| Compound | Symmetry | System | Theory | Remark | Critical defect density nc for a 10% loss of lattice thermal conductivity (LTC) at 300 K [cm⁻³] | Critical defect density nc for a 50% loss of lattice thermal conductivity (LTC) at 300 K [cm⁻³] |
|---|---|---|---|---|---|---|
| monoclinic HfO2 | P2_1/c, No. 14 | P atom occupying an O lattice site, 3-fold O site, q = +1, relaxed to an off-site P_i–V_O-like geometry, no phonon–carrier scattering, isotropic average | HSE06 (partly with r2SCAN force constants) + T-matrix and Boltzmann transport | the same calculation in r2SCAN missed its lab check on dopants that give free carriers; the defect's scattering is probably a little low; the host's anharmonic force constants fit less well than usual | 3.4e+19 | 5.2e+20 |